Computed values

Task: estimate the AM05 result for the Fe₂Co₂Ni (112̄0) surface (R3m) (d_slab = 3.7 Å).
Answer: work function Φ 3.77 eV

Q: What does PET-OMat-S (machine-learned potential) give for palladium phosphide sulfide (P2₁3)?
A: The average volume per atom is 16.9 Å³/atom.

Q: What does HSE06 give for MnFe₆PtNi₂ (P4mm)?
A: The formation energy is -0.14 eV per atom.

Q: What does rVV10 give for a 2D sheet of Hf₃VSe₆Te₂ (Pm) (2-layer slab)?
A: The cleaving energy is 0.42 J m⁻².

Task: estimate the mBEEF result for Rh6Sn6SbS5 (P-1) (middle pair).
Answer: calculated gap between the highest occupied and lowest unoccupied levels 0.000 eV

Task: estimate the HSE06 result for the CoSn₄ (010) surface (Ccce) (d_slab = 17.2 Å) (remark: doubtful).
Answer: electronic density of states near the Fermi level (within about 0.2 eV) 0.288 states/eV per atom

Task: estimate the r2SCAN result for Zn incorporated on the Ga sublattice (ZnGa) in ordered In₀.₃₇₅Ga₀.₁₂₅Al₀.₅P (P3m1) (site fraction 1/4).
Answer: ΔE_sub 0.95 eV

Q: What does r2SCAN give for Zn substituting for B in LiBC4N4 (P-43m) (1 in 4)?
A: The cell spin magnetic moment is 1 Bohr magnetons and the largest atomic spin magnetic moment is 0.108 Bohr magnetons.

Q: What does r2SCAN give for TiFe4Au (F-43m) (remark: doubtful)?
A: The electronic density of states near the Fermi level (within about 0.4 eV) is 0.690 states/eV per atom, the spin polarization near E_F is -51.19 % and the largest atomic spin magnetic moment is 2.628 Bohr magnetons.

Q: What does r2SCAN give for Cu incorporated on the Pt sublattice (CuPt) in Pt₆Pd₂B (Fm3̄m) (site fraction 1/24)?
A: The unit-cell edge length a is 8.049 Å, the avg. dopant–NN distance is 2.110 Å and the volume change per atom is -0.628 %.

Task: estimate the LDA result for the B11 TiAg (101) surface (d_slab = 10.8 Å) (remark: doubtful).
Answer: electronic density of states near the Fermi level (within about 0.2 eV) 0.801 states/eV per atom

Task: estimate the PBEsol result for Zr4CuAs (P4/mcc).
Answer: electronic density of states near the Fermi level (within about 0.4 eV) 0.898 states/eV per atom

Q: What does HSE03 give for ordered Zr₁.₅Ti₀.₅MoN₃ (C2/m)?
A: The electronic density of states near the Fermi level (within about 0.4 eV) is 0.313 states/eV per atom.

Q: What does HSE06 give for the Ba₂Sc₂Sb₂P (100) surface (I4/mmm) (d_slab = 4.9 Å)?
A: The work function Φ is 2.12 eV.

Task: estimate the optB88-vdW result for the SrMgPd (100) surface (Pnma) (d_slab = 7.5 Å) (remark: doubtful: it includes the strain energy of another functional's geometry).
Answer: γ_surf 0.94 J m⁻²

Q: What does HSE06 give for Pd₁₀CdNi (C2/m)?
A: The formation energy is -0.23 eV per atom.

Q: What does r2SCAN+rVV10 give for Ge incorporated on the Mo sublattice (GeMo) in α-molybdic anhydride (12.5% Ge substitution)?
A: The unit-cell edge length a is 13.76 Å, the b lattice parameter is 3.668 Å, the lattice constant c is 3.880 Å, the mean dopant-site bond length (CN = 4) is 1.869 Å and the volume change per atom is -1.005 %.

Q: What does PBEsol give for La₅PbSiO₁₂ (C2)?
A: The mean interatomic distance between lead and its 6 nearest neighbouring atoms is 2.179 Å and the mean interatomic distance between silicon and its 6 nearest neighbouring atoms is 1.818 Å.

Q: What does PBEsol give for Rh incorporated on the Ti sublattice (RhTi) in baddeleyite-type titanium(IV) oxide (site fraction 1/8)?
A: The ΔE_sub is 8.18 eV.

Q: What does PBEsol give for the TlCNS (010) surface (Pbcm) (d_slab = 13.3 Å)?
A: The IP is 5.61 eV.

Task: estimate the r2SCAN result for the Hf₂TiMoSi₂ (100) surface (P2₁/m) (d_slab = 13.8 Å).
Answer: γ_surf 2.62 J m⁻²

Task: estimate the r2SCAN result for Ba₂RuO₂Se₂ (C2/m).
Answer: calculated maximum bandgap in the neighbourhood of the Fermi energy 0.940 eV and calculated gap between the highest occupied and lowest unoccupied levels 0.940 eV

Task: estimate the MS0 result for Lu incorporated on the Pd sublattice (LuPd) in pyrite-type palladium diselenide (site fraction 1/8).
Answer: electronic density of states near the Fermi level (within about 0.4 eV) 0.542 states/eV per atom

Q: What does HSE06 give for the KNa₂CrO₄ (100) surface (I4̄2m) (d_slab = 5.7 Å)?
A: The largest atomic spin magnetic moment is 0.836 Bohr magnetons.

Q: What does PBEsol give for the WTiO₄ (100) surface (P2₁2₁2) (d_slab = 7.0 Å)?
A: The γ_surf is 1.39 J m⁻².

Q: What does rMGGAC give for P incorporated on the S sublattice (PS) (2-fold site) in Tl₄ZrS₄ (C2/m) (site fraction 1/12)?
A: The calculated maximum bandgap in the neighbourhood of the Fermi energy is 1.102 eV and the calculated gap between the highest occupied and lowest unoccupied levels is 0.000 eV.

Q: What does SevenNet-0+D3(BJ) (machine-learned potential) give for Ta₃VN₄ (P6̄m2)?
A: The elastic modulus C44 is 82.65 GPa, the Poisson's ratio (Voigt–Reuss–Hill average) is 0.329, the isotropic aggregate V_P is 6.162 km/s, the transverse sound velocity v_t of the polycrystalline aggregate is 3.108 km/s and the Debye temperature from elastic wave velocities is 476.1 K.

Task: estimate the r2SCAN+rVV10 result for the Ca₃NiAl₃Si₂ (101̄0) surface (P6̄2m) (d_slab = 5.9 Å).
Answer: work function Φ 3.41 eV

Q: What does SCAN give for Cs₄CdFeF₈ (Cmmm) (remark: doubtful: it includes the strain energy of another functional's geometry)?
A: The formation energy is -2.76 eV per atom.

Q: What does LDA give for Au incorporated on the Cu sublattice (AuCu) in HfCu₄Al (F4̄3m) (site fraction 1/16) (remark: doubtful: it includes the strain energy of another functional's geometry)?
A: The ΔE_sub is -0.04 eV.

Q: What does r2SCAN give for the (100) surface of Zr3W3N4 (C2) (3.9 Å film)?
A: The work function Φ is 3.24 eV.

Q: What does OFR2 give for the neutral B vacancy (VB) (site 5 of 6) in B₃P₂Sb (P3m1) (48 atoms per supercell)?
A: The calculated gap between the highest occupied and lowest unoccupied levels is 0.000 eV.